In7GaPAs7 (space group P1), neutral missing In atom (site 3 of 7), calculated in a cell of 32 atoms by r2SCAN+rVV10 => largest spin moment on one atom 0.268 μB
ordered Ba0.25Sr0.75O (space group Pm-3m), As at the O position (next to 6 Sr), site fraction 1/16 by PBEsol (remark: doubtful: differences from other cells or methods may come from unequal k-meshes, smearings or other settings) => largest spin moment on one atom 0.476 μB
BaCrP2O7 (space group P-1) by r2SCAN => largest spin moment on one atom 3.737 μB
manganese hexafluorotitanate (MnTiF6) (space group Fm-3m) by LDA+U => largest spin moment on one atom 4.636 μB
Sr3Ti2SnO9 (strontium titanium tin oxide) (space group P-3m1), neutral missing Sr atom (site 1 of 2), calculated in a cell of 30 atoms by r2SCAN => largest spin moment on one atom 0.720 μB
thallium manganese chloride (TlMnCl3) (space group Pnma), (001) surface plane, 7.2 Å thin film by HSE12s => largest spin moment on one atom 4.630 μB
In2CuMnS4 (indium copper manganese sulfide) (space group I-42m), Tl at the In position, site fraction 1/8 by HSE12s => largest spin moment on one atom 4.529 μB
LiCrSe2 (lithium chromium selenide) (space group P-3m1) by r2SCAN => largest spin moment on one atom 3.057 μB
intermetallic NbV2Al (space group Fm-3m) by r2SCAN => largest spin moment on one atom 2.066 μB
Sc2VO5 (scandium vanadium oxide) (space group I-4) by r2SCAN => largest spin moment on one atom 1.008 μB
Cr2CoGaO6 (chromium cobalt gallium oxide) (space group R3) by r2SCAN (remark: doubtful: the cell isn't fully relaxed) => largest spin moment on one atom 2.913 μB
LiCrP2O7 (space group P21) by r2SCAN+rVV10 => largest spin moment on one atom 2.555 μB